Calculated properties

At the PET-OMAD-S (machine-learned potential) level, ZrZn₂Ga (I4/mmm) shows an atomic volume of 17 A^3/atom.